Simulation summary

crystal; symmetry; system; theory; remark; result
ordered GeS0.5Te0.5; Cm, No. 8; -; DFT (PBE); -; energy of formation -0.1 eV/atom
Lu3AlO6; R-3, No. 148; -; SevenNet-l3i5 (machine-learned potential); -; volume 12 Å³/atom
Ni2AuAlSb2; R3m, No. 160; (11-20) surface, film 4.2 angstroms in thickness; DFT (PBEsol); -; "mean distance to the nearest neighbour 2.436 Å; distance between the film's outermost nuclei 2.377 Å; shortest distance between two atoms 2.339 Å"
PbCdSe2; R-3m, No. 166; -; DFT (PBEsol); -; volume 25 Å³/atom
BeCdSSe; R3m, No. 160; (11-20) surface, film 3.9 angstroms in thickness; DFT (PBE); -; electron affinity 3.4 eV
LiAsSe2; C2/m, No. 12; (110) surface, film 10.9 angstroms in thickness; optB86b-vdW; doubtful: it includes the strain energy of another functional's geometry; surface energy 0.3 J/m2
Ge3Bi3SbAs2Se12; -; isolated sheet; DFT (PBE); doubtful; work function 4.9 eV
MnP-type PtGe; -; (001) surface, film 9.1 angstroms in thickness; r2SCAN meta-GGA; -; work function 4.8 eV
CuAgAl2Se4; I-4; -; PET-MAD-S 1.6+D3(BJ) (machine-learned potential); -; volume 23 Å³/atom
LaYNb2O8; P2, No. 3; -; MACE-MPA-0 (machine-learned potential); -; energy of formation -3.3 eV/atom
PdNiGe2; Pmn21, No. 31; (100) surface, film 7.1 angstroms in thickness; DFT (PBEsol); -; work function 4.5 eV
TaW3Mo; Fmm2, No. 42; -; DFT (PBEsol); -; energy of formation -0.1 eV/atom
ScAlO3; R3c; (11-20) surface, 7.6 Å film; DFT (PBEsol); -; electron affinity 2.9 eV
MgBe3O4; Cm; neutral Be vacancy (site 1 of 3), 32-atom cell; DFT (PBE); -; theoretical widest gap near the Fermi level 4.561 eV
Zr2N; P42/mnm, No. 136; (001) surface, film 6.6 angstroms in thickness; DFT (PBEsol); -; work function 3.1 eV
chalcopyrite CuInSe2; -; Ga_In, 1 out of 8; DFT (PBEsol); -; "lattice constant a 5.748 Å; lattice constant c 11.53 Å; mean distance from the doped site to its 4 nearest neighbours 2.470 Å; change in volume per atom -1.260 %"